| crystal | symmetry | system | functional | N(E) within ~0.2 eV of EF [states/eV per atom] |
|---|---|---|---|---|
| Hf2ZrSe4Te2 | Cm | at 8 GPa | HSE06+D3(BJ) | 0.103 |